Computed values

1. gas-phase reaction MoO2(acac)2 → MoO2(CH3C(O)CHC(CH2)O) + Hacac, Hacac: acetylacetone (enol), acac: acetylacetonate: transition-state theory on r²SCAN-D4//PBE0-D3(BJ) with Lindemann falloff (remark: the same calculation in ωB97M-V missed its lab check on main-group rates; the saddle lies below the separated products) log10 of the pressure-dependent rate constant in s⁻¹ at 300 °C and 100 Pa of N$_{2}$ -2.7